| Formula | Space group | measured | Method | Result |
|---|---|---|---|---|
| Pd5Te3 | No. 4 | - | r2SCAN+rVV10 | density 9.29 g/cm³; energy above competing phases 16 meV/atom; cohesive energy 4.07 eV/atom; states at Fermi level 0.35 per eV per atom |
| Cu2RuWO6 | No. 12 | - | DFT (r2SCAN) | density 6.43 g/cm³; energy above competing phases 83 meV/atom; cohesive energy 5.26 eV/atom |
| black dioptase (CuSiO3) | - | - | r2SCAN+U+rVV10 | density 2.99 g/cm³; energy above competing phases 62 meV/atom |
| BeMoO3 | No. 4 | - | DFT (r2SCAN) | density 5.41 g/cm³; energy above competing phases 37 meV/atom; cohesive energy 6.01 eV/atom; states at Fermi level 0.08 per eV per atom |
| MnCu3 | No. 221 | - | DFT (r2SCAN) | density 8.23 g/cm³; energy above competing phases 51 meV/atom; cohesive energy 3.72 eV/atom; states at Fermi level 0.45 per eV per atom |
| BaMnCrO6 | P21/c | - | r2SCAN+U | density 4.44 g/cm³; energy above competing phases 38 meV/atom |
| AgCuPdO2 | No. 3 | - | DFT (r2SCAN) | density 8.05 g/cm³; energy above competing phases 111 meV/atom; cohesive energy 3.77 eV/atom; states at Fermi level 0.24 per eV per atom |
| W3S7 | No. 166 | - | r2SCAN+rVV10 | density 7.23 g/cm³; energy above competing phases 324 meV/atom; cohesive energy 5.17 eV/atom; states at Fermi level 0.30 per eV per atom |
| LaMnAsTe | I-4m2 | - | r2SCAN+rVV10 | density 6.03 g/cm³; energy above competing phases 25 meV/atom; cohesive energy 4.57 eV/atom |
| 2H-YCuO2 | - | - | DFT (r2SCAN) | density 5.00 g/cm³; energy above competing phases 20 meV/atom; cohesive energy 6.02 eV/atom |
| Zn2BeO3 | No. 136 | - | DFT (r2SCAN) | density 5.04 g/cm³; energy above competing phases 62 meV/atom; cohesive energy 4.57 eV/atom |
| CuO | No. 15 | CuO (tenorite, C2/c): density 6.509 g/cm³ (X-ray) | r2SCAN+U | density 6.65 g/cm³; energy above competing phases 46 meV/atom |